First-principles data

PET-OMat-S (machine-learned potential) predicts that AlB3N2As2 in Imm2, orthorhombic (remark: doubtful: it relaxed to a cell whose proportions differ from the given one's by over 8%) has a cell volume per atom of 17 Å³/atom.
DFT (PBE) predicts that Ta6C5Si in C2/m has a lowest zone-centre optic mode frequency (negative when imaginary) of 63.80 cm-1.
DFT (PBEsol) predicts that the (100) surface of Al2GaPAs2 in Imm2 (7.9 Å film) has a mean nearest-neighbour (NN) spacing of 2.390 Å, a z_max − z_min of the slab's atomic positions of 6.492 Å and a smallest interatomic separation of 2.327 Å.
DFT (PBEsol) predicts that Sr incorporated on the La sublattice (Sr_La) in NaCl-type lanthanum monophosphide (1 in 16) has a substitution energy E_sub of 1.6 eV.